First-principles data

Formula & Space group & Theory & Result \\
\hline
Ag2 Cl6 Pb1 Sr1 & R$\bar{3}$ & r²SCAN+rVV10 & silver 4d occupation number per atom 9.9; Ag 4d-band center vs. VBM (occupied states) -1.66 eV; lead 6s occupation number per atom 2.0; Pb 6s-band center vs. VBM (occupied states) -6.39 eV; lead 6p occupation number per atom 1.2; chlorine 3p occupation number per atom 5.6 \\
Ba2PtAs3 & Fmmm & r²SCAN+rVV10 & volume-normalised absorption cross-section of a small spherical particle in water over 400–700 nm 14 μm²/μm³; volume-normalised absorption cross-section of a small spherical particle in water over 700–1350 nm 5.7 μm²/μm³ \\
Cu1 Ge1 Pd14 & Amm2 & DFT (r2SCAN) & germanium 4p occupation number per atom 2.6; band center ε_4p − E$_{F}$ of occupied Ge states -4.43 eV \\
Cu1 Pt9 Sn2 & P4/mmm & DFT (r2SCAN) & average Bader volume of Pt 16.8 Å3; average Bader volume of Cu 10.1 Å3; average Bader volume of Sn 13.3 Å3 \\
C$_{13}$H$_{9}$MnNO$_{5}$ & Imma & r²SCAN+rVV10 shifted to the HSE06 gap & n$_{∞}$ 1.74; high-frequency dielectric constant 3.03; refractive index at 589 nm 1.82; birefringence in the long-wavelength limit 0.109; 589 nm birefringence 0.134; ν$_{d}$ 8.8 \\
Ag3 Zn2 & C2/m & DFT (r2SCAN) & Ag 4d projected DOS at the Fermi level (states/eV per Ag atom) 0.032; Zn 3d projected DOS at the Fermi level (states/eV per Zn atom) 0.004 \\
Cd4 S3 Se1 & R3m & r²SCAN+rVV10 & bulk elastic modulus 60 GPa \\
Cu3 Pt2 Zn4 & C2/m & DFT (r2SCAN) & imaginary part of the dielectric constant due to interband transitions at 0.5 eV 67; imaginary part of the dielectric constant due to interband transitions at 0.75 eV 52; imaginary part of the dielectric constant due to interband transitions at 1 eV 38; imaginary part of the dielectric constant due to interband transitions at 1.25 eV 25; imaginary part of the dielectric constant due to interband transitions at 1.5 eV 19; imaginary part of the dielectric constant due to interband transitions at 2 eV 8.3 \\
Ag1 As2 Cu1 K4 & C2/m & r²SCAN+rVV10 & theoretical band gap 1.40 eV \\
PtSO4 & Ibam & r²SCAN+rVV10 & platinum 5d occupation number per atom 8.4; Pt 5d-band center vs. VBM (occupied states) -1.55 eV; sulfur 3p occupation number per atom 1.3; S 3p-band center vs. VBM (occupied states) -8.20 eV; oxygen 2p occupation number per atom 4.8; O 2p-band center vs. VBM (occupied states) -5.11 eV \\
Ca2 O16 Ti7 & R$\bar{3}$ & r²SCAN + spin-orbit coupling & VB spin splitting 0.00 meV; valence-band spin-splitting coefficient α 0.00 eV Å; energy separation of the spin-split conduction bands 0.00 meV; spin-splitting coefficient α$_{CB}$ 0.00 eV Å \\
Ag1 F6 Ti1 Tl1 & P3 & DFT (r2SCAN) & titanium 3d occupation number per atom 1.8; Ti 3d-band center vs. VBM (occupied states) -4.53 eV; fluorine 2p occupation number per atom 5.6; F 2p-band center vs. VBM (occupied states) -3.37 eV \\